amorphous InGaZnO4 of low density (5.53 g/cm³), Zn atom (bonded to 4 O at 1.94 to 2.07 Å), defect-free, quenched sample 5; LAK on r2SCAN geometries (remark: such values missed their lab check; a learned potential made the glass); ⁶⁷Zn C_Q 19.8 MHz